Within HSE06 on r2SCAN geometries, an O atom (neighbours Ga at 1.86 Å (which has 4 O), In at 2.10 Å (3 O), In at 2.19 Å (6 O); 2.96 Å from the defect) at an O vacancy holding one H (charge 0; as H on metal; the missing O was bonded to 2 In and 1 Zn; nearest metals Zn at 1.7 Å, In at 2.3 Å, In at 2.4 Å, Ga at 3.2 Å and Ga at 3.7 Å) in amorphous InGaZnO4 of low density (4.75 g/cm³) (remark: a learned potential made the glass; this form is never the stable one in HSE06) is found to have a s-projected atomic spin population (PAW sphere) of 0.009 electrons and an on-site p spin magnetisation within the PAW radius of 0.047 electrons.